Simulation summary

single gas-phase pair of neutral S and Nb atoms, vs. Ecm, classical scattering on the repulsive part of V(r), lowest state found by scalar-relativistic PBE0 (remark: not checked against measurements) → σMT(E = 100 eV) 3.88 Å², σMT(E = 300 eV) 2.37 Å², σMT(E = 1000 eV) 1.17 Å², σMT(E = 3000 eV) 0.561 Å²
gas-phase reaction SnCl2(OiPr)2 → SnCl(OiPr)2 + Cl by a collision-limit estimate on r2SCAN-D4//PBE0-D3(BJ) (remark: not checked against measurements) → log10(k∞,max/s⁻¹) at 200 °C -20.8, log10(k∞,max/s⁻¹) at 300 °C -14.0, log10(k∞,max/s⁻¹) at 400 °C -9.3
α-cristobalite SiO2(101) surface with 4.9 single silanol groups/nm², reaction O-InMe2* + H → O-InMe(CH2)* + H2 (hydrogen abstraction by a radical; following O-H* + InMe3 → O-InMe2* + CH4; the grafted In is bonded to one O and one OH of the surface), simulation cell of area 1.63 nm² by rev-vdW-DF2//r2SCAN+rVV10 (remark: not checked against measurements) → activation energy from the adsorbed state 0.18 eV, relative energy of the TS (separated reactants = 0) 0.17 eV, Ea,rev (from adsorbed products) 0.34 eV, overall energy barrier including desorption (largest rise from any state to a subsequent one) 0.18 eV
non-crystalline In–Ga–Zn oxide with [In]:[Ga]:[Zn] = 4:1:1, O atom (bonded to 3 In; 3.76 Å from the defect) at interstitial H (charge -1; as H on metal; nearest metals Zn at 1.7 Å, Ga at 1.7 Å, Zn at 2.3 Å, Zn at 2.7 Å and Ga at 3.1 Å) by r²SCAN (remark: such values missed their lab check; a learned potential made the glass; usually not the lowest form at this charge) → ¹⁷O QCC (C_Q) 4.07 MHz, EFG tensor asymmetry 0.76
clean (100) facet of the cubic polymorph of TaN (distorted structure), surface Ta atom (bonded to 5 N, and to N of the adsorbate; 0.5 Å below the adsorbate-free surface's top heavy atom) beside reacted SiMe3(NHSiMe3) (split into C3H10NSi (on Ta) and C3H9Si (on Ta)), 0.65 nm⁻² coverage by PBEsol ΔSCF on r2SCAN+rVV10 geometries (remark: its lab check passed, but had no case like this; the thin slab distorts; the surface is metastable, as it has a lower form; the slab is probably too thin, so it may be 0.4 eV off; its calibration, in a metal, may not carry over; other products may be lower) → Ta 4f7/2 XPS peak position on a Fermi-referenced binding-energy scale calibrated with one measured line 23.88 eV
monoclinic P21/c HfO2 with Si replacing 6.25% of the cations, the Si filling neighbouring cation planes one after another, normal to the polar phase's c axis, Hf30Si2O64 cell at its equilibrium lattice parameters by r²SCAN (remark: not checked against measurements) → relative energy with respect to the ferroelectric Pca2_1 phase -42.2 meV per formula unit
gaseous Fe(NO)⁺, triplet, cation of: nitrosyliron by ωB97X-D3(BJ) → charge on the Fe atom from Hirshfeld population analysis (HPA) 0.89 e, Hirshfeld charge on the nitrosyl ligand 0.12 e, Hirshfeld spin density on Fe 3.03, Hirshfeld spin population on the nitrosyl ligand -1.03
gas-phase reaction AlCl2(OPh) → AlCl2 + OPh by a collision-limit estimate on ωB97M(2)//PBE0-D3(BJ) (remark: not checked against measurements) → log10(k∞,max/s⁻¹) at 200 °C -25.6, log10(k∞,max/s⁻¹) at 300 °C -17.8, log10(k∞,max/s⁻¹) at 400 °C -12.3
YGe3 [Cmcm], r2SCAN structure, axes c < a < b by LAK + Boltzmann transport with a constant relaxation time (remark: the same calculation in r2SCAN missed its lab check on Hall coefficients for a constant mean free path; so anisotropic that a polycrystal's value can lie far from the mean) → 295 K ordinary Hall coeff. (low field, B along a, − for electrons, + for holes) -1.82 ×10⁻¹⁰ m³/C, weak-field ordinary Hall coefficient at 295 K with the magnetic field along the b axis 0.653 ×10⁻¹⁰ m³/C, low-field ordinary Hall coefficient RH at 295 K for B ∥ c 1.46 ×10⁻¹⁰ m³/C, direction-averaged initial slope dρ_H/dB of the ordinary Hall resistivity at 295 K (negative if electron-like) 0.099 ×10⁻¹⁰ m³/C
clean W(110), C atom (in CO; bonded to O, and to 4 W of the surface) of the adsorbed product of the step CoCp(CO)2 → Co(C5H5)(CO)* + CO*, 0.88 nm⁻² coverage by r2SCAN+rVV10 (remark: the product may have lower forms) → internuclear distance of the carbon-oxygen bond 1.26 Å, smallest r(C–W) to a substrate atom 1.99 Å, longest adsorbate–surface C–W bond 2.69 Å, height along the surface normal, measured from the adsorbate-free slab's topmost heavy atom 1.5 Å
Cu2O(100) with 5.6 bridging OH/nm² (model of native copper oxide), reaction O-H* + Hf(NMe2)4 → O-Hf(NMe2)3* + HNMe2 (Hf(NMe2)4 = tetrakis(dimethylamido)hafnium) at a full inhibitor layer of ethanol (bound by EtOH + OH* → C2H5O* + H2O; 5.6 per nm²), less one molecule per cell,, supercell area of 1.43 nm² by HSE06-D3(BJ)//r2SCAN+rVV10 (remark: not checked against measurements) → ETS − E(separated reactants) 0.45 eV, activation barrier from the adsorbed state 1.18 eV, adsorbed-product state energy with respect to the isolated reactants -0.10 eV, reaction energy to the fully separated products, referenced to the separated reactants -0.39 eV
am-InGaZnO4, O atom (of a hydroxyl; neighbours Zn at 2.04 Å (which has 4 O), Zn at 2.09 Å (5 O), In at 2.15 Å (6 O); H at 0.987 Å; 0.99 Å from the defect) at interstitial H (charge +1; as a hydroxyl; nearest metals Zn at 2.4 Å, Zn at 2.5 Å, Zn at 2.6 Å, In at 2.7 Å and Zn at 2.9 Å) by HSE06 on r2SCAN geometries (remark: such values missed their lab check; a learned potential made the glass; includes a lasting rearrangement of the glass) → ¹⁷O QCC (C_Q) -5.19 MHz, EFG tensor asymmetry 0.61
Sn(NMe2)4 adsorbed on fluorinated wurtzite ZnO(10-10), with 11.9 F per nm², not dissociated, surface concentration 0.75E14 cm-2 by HSE06-D3//r2SCAN+rVV10 (remark: not checked against measurements; the surface is metastable, as it has a lower form; a bond of the surface opens) → adsorption energy, negative when adsorption is favourable -2.41 eV
non-crystalline HfO2 with 6.7 surface OH groups per square nanometer, tetrakis(dimethylamido)hafnium adsorbed on a full inhibitor layer of bis(dimethylamino)dimethylsilane (bound by SiMe2(NMe2)2 + H* → SiC4H12N* + C2H7N; 1.7 per nm²), less one molecule per cell,, supercell area of 1.19 nm² by transition-state theory on optB88-vdW//r2SCAN+rVV10 (remark: not checked against measurements; one patch of a glass that a learned potential made; with estimated vibrations) → Arrhenius activation energy Ea,des for desorption of the intact molecule, T = 250 °C 1.59 eV, log10 of the molecular desorption rate constant in s⁻¹ at 150 °C 0.1, log10 of the molecular desorption rate constant in s⁻¹ at 250 °C 3.7, log10 of the molecular desorption rate constant in s⁻¹ at 350 °C 6.2
polar orthorhombic HfO2 (space group 29) with cation-site Ba at 3.12% and compensating O vacancies on 1.56% of the O sublattice, Hf31BaO63 SQS (one configuration), (001) film strained biaxially by +1%, collective polarization reversal, o-t-o path by r²SCAN (remark: not checked against measurements; the tetragonal structure is no minimum here, so the path may pass by others) → energy difference between the reversed and initial states at fixed dopant positions 44.6 meV per formula unit, ferroelectric polarization Ps along c, half of the total reversal 2P_s 43.1 μC cm⁻²
vacant O site with 2 neighboring Hf exchanged for 2 La near the boundary between an amorphous HfO2 film and the underlying amorphous In2O3, depth in a-HfO2 = 1.0 Å, relative to interface 1 by r²SCAN (remark: one site in one model; a lower structure may be missing; not checked against measurements) → passivation reaction energy (negative if exothermic) exchanging atoms with double hcp La and hcp Hf (Fermi level at mid-gap of amorphous In2O3) 5.44 eV
silicon-I, Cu at a substitutional site, charge 0, spin 1/2, about Cs symmetry, nucleus: Cu with 4 Si at 2.28 to 2.37 Å, part of the defect, 2.37 Å from the atom with the most spin by PBEsol on HSE06 geometries (remark: not checked against measurements; not the lowest state that a search found; not HSE06's ground state; a mean over unlike nuclei or directions; may be spin-contaminated; sensitive to the k-mesh; rough, as it's sensitive to the k-mesh) → CQ(⁶³Cu) 40.7 MHz
trinickel silicide (Ni3Si) [Pm-3m, #221], C bound to the Si vacancy, C uptake from CH4 with H2 evolution, at a site bordered by 4 Ni, counting the cost of creating the vacancy by moving one Si to its elemental phase by RPBE on rescaled r2SCAN geometries (remark: not checked against measurements) → solution energy E_sol excluding zero-point energy 5.57 eV, solution energy including r2SCAN zero-point energy 5.02 eV
the gas-phase dissociative electron attachment e⁻ + SnFBr2 → SnBr2⁻ + F by B2GP-PLYP-D3(BJ)//ωB97X-D3(BJ) (remark: not checked against measurements) → thermochemical onset at 0 K 1.20 eV
amorphous In-Zn oxide (In:Zn = 5:1), O atom (bonded to 3 In and 1 Zn; 3.14 Å from the defect) at an O vacancy (charge 0; the missing O was bonded to 1 In and 2 Zn; nearest metals In at 1.7 Å, Zn at 1.7 Å, Zn at 2.6 Å, In at 3.5 Å and In at 3.6 Å) by HSE06 on r2SCAN geometries (remark: such values missed their lab check; a learned potential made the glass) → ¹⁷O QCC (C_Q) -1.95 MHz
SiFI(ads) → SiI(ads) + F(ads) on C54-TiSi2(131) (Si/Ti termination, a < b < c) by r2SCAN+rVV10//rev-vdW-DF2 (remark: the same calculation in rev-vdW-DF2 missed its lab check) → Ea from the adsorbed reactant 0.18 eV
gaseous RuF by PBE0-D3(BJ) (remark: spin-orbit coupling is treated only roughly) → energy of the sextet relative to the quartet 28.4 kJ/mol, energy of the broken-symmetry doublet relative to the quartet 59.4 kJ mol⁻¹
*CH3N(CH3)CH2CHN(CH3)CH3 + *O → *CH3N(CH3)CH2CN(CH3)CH3 + *OH on Ni(111) by RPBE//rev-vdW-DF2 (remark: not checked against measurements) → surface reaction energy ΔE, each adsorbate in its own cell 0.02 eV
solution-phase equilibrium [CuF3(H2O)]⁻ ⇄ [CuF3(OH)]²⁻ + H⁺ (solvent: water) by ωB97M-V/SMD//B3LYP-D4 with no outer waters and a literature proton hydration energy (remark: this method missed its lab check; the method's mean absolute error on like measurements is 4.1 log units) → pKa (25 °C) 12.6, standard Gibbs free energy change for the reaction at 25 °C 71.9 kJ mol⁻¹